When a V_Ir[0] center in IrO2 (iridium oxide) in P4_2/mnm (Ir-rich limit, 24-atom supercell) is calculated with LDA (remark: doubtful: it includes the strain energy of another functional's geometry), the defect formation enthalpy ΔH_f is 3.82 eV.
When a Pd_Pt[0] center (site 2 of 2) in PtPd2NiSi4 in Pm (32-atom supercell, elemental reference states) is calculated with PET-OMAD-S (machine-learned potential), the defect formation enthalpy ΔH_f is 0.25 eV.
When a V_Se[0] center in tetragonal copper cadmium germanium selenide (32-atom supercell, elemental reference states) is calculated with PBEsol, the defect formation enthalpy ΔH_f is 1.87 eV.
When a V_Se[0] center in PdSeS in P2_1/c (24-atom supercell, elemental reference states) is calculated with rev-vdW-DF2, the defect formation enthalpy ΔH_f is 1.52 eV.
When an Y_Nb[0] center in YNbO4 (yttrium niobate) in P2/c (24-atom supercell, elemental reference states) is calculated with PBE, the defect formation enthalpy ΔH_f is 3.70 eV.
When a neutral O interstitial in LaYTa2O8 in P2 (24-atom cell, from the pure elements) is calculated with PBEsol, the defect formation enthalpy ΔH_f is 1.18 eV.
When a H_i[0] center in Mg6SiGe2 in Immm (36-atom supercell, elemental reference states) is calculated with LDA, the defect formation enthalpy ΔH_f is 1.05 eV.
When a neutral H interstitial in Al3GaO6 in R3 (40-atom cell, from the pure elements) is calculated with r²SCAN (remark: doubtful: it includes the strain energy of another functional's geometry), the defect formation enthalpy ΔH_f is 3.99 eV.